DFT results

A Hf atom (bonded to 4 I, and to 2 O of the surface) of intact adsorbed HfI4 on hydroxylated monoclinic ZrO2(-111), with 4.5 bridging OH per nm² (coverage 0.75 per nm²) was studied in r2SCAN+rVV10 (remark: a bond of the surface opens), where its shortest Hf–I bond equals 2.79 angstrom, its length of the longest hafnium–iodine bond equals 2.92 angstrom, its smallest r(Hf–O) to a substrate atom equals 2.06 angstrom, its max. Hf-O bond length (adsorbate-substrate) equals 2.09 angstrom and its vertical position with respect to the top non-H surface atom prior to adsorption equals 1.5 angstrom.